BLYP gives ZnAgMg6 (I4/mmm, No. 139) a DOS within ~0.2 eV of E_F of 0.386 states/eV per atom.
hybrid DFT (HSE06) gives ZnGaTa4C2 (P-6m2, No. 187) a DOS within ~0.2 eV of E_F of 0.304 states/eV per atom.
rev-vdW-DF2 predicts that Be2Pb3S5 (R-3m, No. 166) has a DOS within ~0.2 eV of E_F of 0.088 states/eV per atom.
hybrid DFT (HSE06) gives InY2N (P63/mmc, No. 194) a DOS within ~0.2 eV of E_F of 0.447 states/eV per atom.
DFT (PBEsol) gives CoCu2 (P-3m1, No. 164) a DOS within ~0.2 eV of E_F of 1.024 states/eV per atom, an electron spin polarization in an energy window around E_F of -66.61 %, a C11 of 308.6 GPa, a C12 of 139.0 GPa, a C13 of 85.89 GPa and a C33 of 375.6 GPa.
HISS gives CuPtSn8 (C222) a DOS within ~0.2 eV of E_F of 0.305 states/eV per atom.
DFT-LDA predicts that LaNiGe2Sn (I4mm, No. 107) has a DOS within ~0.2 eV of E_F of 0.270 states/eV per atom.
SOGGA predicts that Ca2Ge4AsP3 (Pm, No. 6) ([010], [001] shear strain component = +2.25%) has a DOS within ~0.2 eV of E_F of 0.090 states/eV per atom.